Computed values

TASK gives N-decorated O vacancy near the interface of amorphous HfO₂ on amorphous SiO₂ (within non-crystalline HfO₂, 1.2 Å from interface no. 1) (remark: one site in one model; a metastable level in HSE06; a nearby site is lower; a lower state of another sort isn't counted; includes a wider rearrangement of the stack; an unsure charge correction; the same calculation in HSE06 missed its lab check) a (+4/+3) charge transition level above the a-HfO₂ VBM of 0.60 eV.